Relaxed structures from a DFT study of rock-salt MgO with 4 Be for Mg in 16 formula units; one quasi-random cell, (001) film at -2% biaxial strain

They can include metastable forms, forms that only their symmetry keeps from distorting, and reference structures, such as a clean host or a free molecule. Many lattices were held, and may come from another functional. Learned potentials proposed many of the starting structures, and made any amorphous part.

A crystal, started in the rock salt structure (4 Be, 12 Mg and 16 O atoms), loosely relaxed in PBEsol while clamped as a (001) film:
32
Lattice="4.0753 4.084 4.1557 4.1956 4.176 -4.3497 -3.9734 4.0741 -4.2585" pbc="T T T"
Be 0.634 6.726 -6.946
O 2.197 10.166 -6.5
O 0.268 8.12 -6.38
Mg -1.874 6.158 -4.367
Mg 4.204 8.215 -4.414
Mg 2.09 6.146 -4.296
Mg 0.186 8.141 -4.304
O 4.271 10.316 -4.283
O -2.1 4.124 -4.102
O 0.08 6.149 -4.148
O 2.211 8.235 -4.086
Be 2.611 8.658 -2.605
Be -1.825 4.387 -2.474
Mg 2.187 4.013 -2.263
Mg 4.108 6.076 -2.254
O 4.057 8.13 -2.261
O 2.112 10.135 -2.263
O 6.13 10.283 -2.349
O 2.109 5.99 -2.182
Mg 6.13 8.252 -2.233
O -0.213 4.081 -2.139
Mg 0.122 6.176 -2.132
Be 0.433 8.478 -0.522
Mg 2.104 6.115 -0.184
Mg 6.177 6.206 -0.159
Mg 4.096 8.226 -0.199
O 6.091 8.186 -0.159
O -0.004 1.894 -0.06
O 2.032 4.055 -0.054
O 4.1 6.134 -0.098
Mg 3.994 6.14 1.962
O 3.996 4.112 2.227

A crystal, started in the rock salt structure (4 Be, 12 Mg and 16 O atoms), loosely relaxed in PBEsol while clamped as a (001) film:
32
Lattice="4.1696 4.1623 4.1676 4.1014 4.0977 -4.3616 -4.0676 3.9958 -4.2704" pbc="T T T"
Be 0.455 6.669 -6.953
O 1.891 6.162 -6.539
O 2.043 10.025 -6.451
O 0.054 8.028 -6.374
Be 2.272 8.413 -6.077
O 2.097 8.169 -4.494
O 4.08 5.959 -4.391
O 1.886 4.05 -4.301
Mg 1.982 6.08 -4.28
Mg 0.044 8.083 -4.29
Mg 4.093 8.187 -4.293
O 4.181 10.343 -4.283
Mg -0.088 4.075 -4.23
O -0.039 6.089 -4.128
O 3.988 8.109 -2.257
Mg -0.15 2.045 -2.167
Mg 2.089 3.997 -2.21
O 2.041 5.982 -2.197
Mg 4.051 6.036 -2.231
Mg 6.042 8.26 -2.194
O -0.214 4.062 -2.072
Mg 0.05 6.163 -2.119
Be 2.536 8.648 -1.975
Be 0.401 8.449 -0.596
O 2.028 8.24 -0.459
Mg 2.09 6.156 -0.189
O 4.079 6.159 -0.057
Mg 2.049 2.087 0.042
O 1.994 4.077 0.002
Mg 6.167 6.238 -0.038
O 6.109 6.128 2.012
O 3.973 4.183 2.179

A crystal, started in the rock salt structure (4 Be, 12 Mg and 16 O atoms), loosely relaxed in PBEsol while clamped as a (001) film:
32
Lattice="4.1123 4.0924 4.1973 4.1587 4.1677 -4.3913 -4.0104 4.0657 -4.3001" pbc="T T T"
Be 0.627 6.849 -7.008
O 2.018 6.269 -6.535
O 2.193 10.169 -6.509
O 0.118 8.145 -6.385
Mg 0.076 4.192 -4.41
O 2.171 4.181 -4.376
Mg -1.936 6.097 -4.405
O 4.11 6.069 -4.412
Mg 4.189 8.264 -4.419
Mg 2.056 6.273 -4.298
Mg 0.134 8.184 -4.337
O 4.267 10.434 -4.304
O 0.081 6.187 -4.145
O 2.2 8.289 -4.073
O -1.902 4.145 -4.031
Be 2.611 8.689 -2.577
Be -1.623 4.454 -2.516
Mg 6.091 8.314 -2.351
Mg 4.132 6.077 -2.263
O 4.08 8.161 -2.267
O 2.102 10.162 -2.255
Mg -0.061 2.08 -2.18
Mg 2.128 4.062 -2.173
O 2.119 6.064 -2.171
O -0.069 4.129 -2.083
Mg 0.147 6.262 -2.125
Be 7.914 8.556 -0.558
Mg 2.149 6.256 -0.173
O 4.169 6.195 -0.072
Mg 6.209 6.231 -0.126
O 2.031 4.084 -0.023
O 3.933 4.171 2.256

A crystal, started in the rock salt structure (4 Be, 12 Mg and 16 O atoms), relaxed in PBEsol while clamped as a (001) film:
32
Lattice="4.0946 4.0822 4.162 4.1764 4.1779 -4.356 -3.9927 4.0759 -4.2647" pbc="T T T"
Be -0.067 7.851 -8.191
O 0.267 8.248 -6.644
O -1.795 6.177 -6.453
Be 1.794 7.832 -6.239
O 2.128 8.231 -4.731
O 0.074 6.124 -4.501
Mg 2.197 10.232 -4.478
Mg 2.213 6.218 -4.356
O 4.192 6.354 -4.382
Mg 4.194 8.348 -4.433
Mg 0.05 4.09 -4.252
O 2.34 4.172 -4.272
O 0.243 8.198 -2.357
O 2.109 6.338 -2.251
Mg 4.205 6.3 -2.315
O 4.261 8.384 -2.265
O 0.184 4.145 -2.239
Mg 2.161 4.156 -2.16
Mg 0.009 6.118 -2.227
Mg 0.124 2.104 -2.107
O -1.926 2.155 -2.148
Be 3.742 9.8 -1.901
Be 1.693 7.876 -1.812
O 2.084 8.178 -0.326
O 4.171 6.19 -0.166
Mg 4.138 4.144 -0.109
O 2.121 4.175 -0.096
O 0.058 6.238 -0.149
Mg 1.963 2.022 0.031
Mg 2.095 6.197 -0.012
O 2.04 2.186 2.046
Mg 2.129 4.186 2.068
